At the HSE06 (relaxed in HSE06) level, O vacancy in amorphous In–Ga–Zn–O with a cation ratio In:Ga:Zn of 2:1:2 (Fermi level at the conduction band edge, relative to ½O2) (remark: a learned potential made the glass; not checked against measurements; some of its traps are shallow in r2SCAN, and may ionise in a larger cell) shows a site-to-site standard deviation of the formation energy in charge state 0 of 0.36 eV.
According to scalar-relativistic CCSD(T), an isolated pair of neutral K and Pt atoms (lowest electronic state found, head-on collision, by centre-of-mass energy) (remark: not checked against measurements; lacks spin-orbit coupling, which matters here) has a minimum approach distance at an energy of 1 eV of 1.848 Å, a minimum approach distance at an energy of 3 eV of 1.740 Å, a minimum approach distance at an energy of 10 eV of 1.555 Å, a minimum approach distance at an energy of 30 eV of 1.341 Å and a minimum approach distance at an energy of 100 eV of 1.081 Å.
According to r²SCAN, an O atom (bonded to 3 In and 1 Zn; 3.36 Å from the defect) at an O vacancy holding one H (charge -1; as H on metal; the missing O was bonded to 3 In and 1 Zn; nearest metals Zn at 1.8 Å, In at 1.8 Å, In at 2.2 Å, Zn at 2.9 Å and In at 3.2 Å) in amorphous InZnO_x (In/Zn = 2/1) (remark: such values missed their lab check; a learned potential made the glass; it may ionize in a larger cell; metals trap two of the electrons, and in HSE06 such forms are almost never as stable as charge +1) has a C_Q(¹⁷O) of 3.73 MHz and a quadrupolar asymmetry parameter η_Q of 0.35.
According to r²SCAN, hexagonal AlN in #186 (hexagonal wurtzite, hydrostatic pressure held at 4 GPa, stretched along [2-1-10], other stresses kept at their hydrostatic values, stress and strain zeroed after pressurization) has an interatomic distance of the most elongated Al-N neighbor pair at 0% strain in tension of 1.875 Å, an interatomic distance of the most elongated Al-N neighbor pair at 1% strain in tension of 1.881 Å, an interatomic distance of the most elongated Al-N neighbor pair at 2.5% strain in tension of 1.889 Å, an interatomic distance of the most elongated Al-N neighbor pair at 5% strain in tension of 1.903 Å, an interatomic distance of the most elongated Al-N neighbor pair at 7.5% strain in tension of 1.918 Å and an interatomic distance of the most elongated Al-N neighbor pair at 10% strain in tension of 1.932 Å.